DFT results

Q: What does AM05 give for MgCd3O4 in P3m1 (+1% uniaxial strain along [0001])?
A: The strain-induced change in total energy is 0.354 meV/atom and the uniaxial stress (tension positive) is 0.803 GPa.

Task: estimate the PET-OMAD-S (machine-learned potential) result for hexagonal La2O3 (+1.5% isotropic strain within the (0001) plane) (remark: doubtful: it relaxed to a cell whose proportions differ from the given one's by over 8%).
Answer: strain-induced change in total energy 7.173 meV/atom and mean in-plane stress σ_∥ (positive = tensile) 4.216 GPa

Q: What does SCC-DFTB (tight binding) give for hexagonal diamond Si (-2.25% isotropic strain within the (0001) plane)?
A: The strain-induced change in total energy is 14.98 meV/atom and the mean in-plane stress σ_∥ (positive = tensile) is -5.397 GPa.

Task: estimate the PET-OMat-S (machine-learned potential) result for CsYHgSe3 in Cmcm (+1% biaxial strain in the (001) plane).
Answer: strain-induced change in total energy 0.934 meV/atom and mean in-plane stress σ_∥ (positive = tensile) 0.455 GPa

Q: What does DFT-LDA give for In5PAs2Sb2 in R3m (+2% biaxial strain in the (0001) plane)?
A: The strain-induced change in total energy is 7.733 meV/atom and the mean in-plane stress σ_∥ (positive = tensile) is 2.020 GPa.

Q: What does PET-OMat-S (machine-learned potential) give for O3-RhNaO2 (+1.5% biaxial (0001) strain at constant perpendicular cell length)?
A: The strain-induced change in total energy is 5.202 meV/atom and the mean in-plane stress σ_∥ (positive = tensile) is 4.830 GPa.

Task: estimate the DFT (PBE) result for AgLi4Cl5 in R-3m (uniaxial strain ∥ [11-20]: +2%, transverse dimensions constant).
Answer: strain-induced change in total energy 0.935 meV/atom and uniaxial stress (tension positive) 0.982 GPa

Task: estimate the SevenNet-l3i5 (machine-learned potential) result for PdCoSi2 in P21/m (sheared by +3.6% between the [100] and [010] axes).
Answer: strain-induced change in total energy 2.648 meV/atom and shearing stress (τ) 1.751 GPa